{"formula": "Hf2ZrNbN4", "sg": "P-6m2, hexagonal", "xc": "r2SCAN", "DOS within ~0.2 eV of E_F [states/eV per atom]": 0.357}
{"formula": "Co2AgAl4(11-20) surface", "sg": "R3m, rhombohedral", "case": "4.2 Å slab", "xc": "PBEsol+DMFT", "largest paramagnetic-state d-shell local moment at long times [μB]": 1.231, "largest unscreened (instantaneous) d-shell local moment [μB]": 1.686, "effective mass enhancement": 2.890}